Computed values

| compound | symmetry | case | method | result |
|---|---|---|---|---|
| orthorhombic AlFeO3 | - | - | r2SCAN+U | E_f -2.53 eV per atom |
| LiFeF4 | P21/c | - | r²SCAN | mean atomic volume 10.8 Å^3/atom |
| NiLuSi2 | Immm, #71 | - | r²SCAN | theoretical density 7.80 g/cc; energy above the lowest-energy combination of other phases 53 meV/atom; cohesive energy Ec 5.34 eV per atom; electronic density of states at the Fermi level N(EF) 0.33 per eV per atom |
| MnRb2Cl6 | Fm-3m, #225 | - | r2SCAN+rVV10 | theoretical density 3.15 g/cc; energy above the lowest-energy combination of other phases -85 meV/atom; cohesive energy Ec 3.27 eV per atom |
| TiCuLi2O4 | I-4m2, #119 | - | r²SCAN | net magnetic moment μ 0.00 Bohr magnetons per atom |
| LuTlFr2Cl6 | Fm-3m, #225 | - | HSEsol | calculated minimum vertical gap between the valence and conduction bands 5.08 eV; calculated band-gap energy (incl. SOC) 4.74 eV; theoretical density 4.91 g/cc; energy above the lowest-energy combination of other phases 4 meV/atom |
| CoRbO2 | Ama2, #40 | transition: Néel | r2SCAN+U fit to orders | Curie–Weiss temperature ΘCW from exchange parameters fitted to magnetic orderings -1324 K; width of the magnon spectrum from mapping the energies of magnetic orders onto a spin model 151 meV; magnon velocity from energy mapping 52.4 km s⁻¹ |
| Cr3Ti3BP2 | P-62m, #189 | - | r²SCAN | net magnetic moment μ 0.35 Bohr magnetons per atom |
| Cs6FeMo2O10 | P1 | - | r2SCAN+U | E_f -1.98 eV per atom |
| BiMgLa | I4/mmm, #139 | - | r2SCAN+rVV10 | mean atomic volume 29.3 Å^3/atom |
| Ni4Mg2GeO8 | I4/mmm, #139 | - | r2SCAN+U | largest atom-resolved magnetic moment 1.66 μB; μ0M 0.00 T; energy advantage of parallel spin alignment over the best alternative arrangement -108 meV per magnetic atom |
| Fe2MnS4 | I-4, #82 | - | GGA-PBE | largest atom-resolved magnetic moment 3.79 μB; μ0M 0.40 T; modulus of the electron spin polarization P(EF) 16 % |